4H-silicon carbide, K replacing C, 4H, C(h) site, charge state +1, 2 unpaired electrons, free-carrier scattering neglected, directionally averaged; PBEsol (partly with r2SCAN force constants) + T-matrix and Boltzmann transport (remark: the same calculation in r2SCAN missed its lab check on dopants that give free carriers; the defect's scattering is probably a little low; leaves out scattering by the defect's spin or reorientation; from a small supercell, whose images affect the defect strongly; sensitive to a small gap between the defect's levels); lattice thermal conductivity at 300 K (1e17 defects/cm³) 422 W/(m K); lattice thermal conductivity at 300 K (1e18 defects/cm³) 401 W/(m K); lattice thermal conductivity at 300 K (1e19 defects/cm³) 312 W/(m K); lattice thermal conductivity at 300 K (1e20 defects/cm³) 142 W/(m K)